DFT (PBEsol) run on Y3AsTe2 in P-3m1, +1.5% biaxial strain in the (0001) plane, other dimensions held finished: lowest optical phonon frequency at Γ (imaginary shown as negative) = 80.35 1/cm
hybrid DFT (HSE06) run on B2 PdCu in Pm-3m, -1.5% biaxial strain in the (111) plane finished: lowest optical phonon frequency at Γ (imaginary shown as negative) = 201.1 1/cm
hybrid DFT (HSE06) run on Ni2Ge in P63/mmc, +1% (11-20) biaxial strain, out-of-plane dimension fixed finished: lowest optical phonon frequency at Γ (imaginary shown as negative) = 95.58 1/cm
hybrid DFT (HSE06) run on GaCr2C in R3m finished: lowest optical phonon frequency at Γ (imaginary shown as negative) = 134.3 1/cm
DFT (r2SCAN) run on NaGaSTe in Cc finished: lowest optical phonon frequency at Γ (imaginary shown as negative) = 44.47 1/cm, direction-averaged optical dielectric constant = 5.332, long-wavelength refractive index n∞ averaged over polarisation directions = 2.309
SevenNet-0+D3(BJ) (machine-learned potential) run on InScLa2O6 in R-3 finished: lowest optical phonon frequency at Γ (imaginary shown as negative) = -77.80 1/cm
rev-vdW-DF2 run on GaPSiTe in P3m1 finished: lowest optical phonon frequency at Γ (imaginary shown as negative) = 70.70 1/cm
MACE-MPA-0 (machine-learned potential) run on OsY in P63/mmc finished: lowest optical phonon frequency at Γ (imaginary shown as negative) = 61.54 1/cm
PET-OMat-S+D3(BJ) (machine-learned potential) run on HgAg2GeTe4 in I-42m finished: lowest optical phonon frequency at Γ (imaginary shown as negative) = 14.97 1/cm
DFT (PBEsol) run on Sr2Ir2AlSi in P4mm, -3% biaxial strain in the (001) plane finished: lowest optical phonon frequency at Γ (imaginary shown as negative) = 103.5 1/cm
DFT (PBEsol) run on Pb2HfGeO8 in Cmmm finished: lowest optical phonon frequency at Γ (imaginary shown as negative) = 67.05 1/cm, Tr(κL)/3 at 300 K = 8.477 W m-1 K-1, average lattice thermal conductivity of the isotopically pure crystal at 300 K = 8.506 W m-1 K-1
PET-OMAD-S (machine-learned potential) run on Mo6NbTi in Amm2 finished: lowest optical phonon frequency at Γ (imaginary shown as negative) = 169.0 1/cm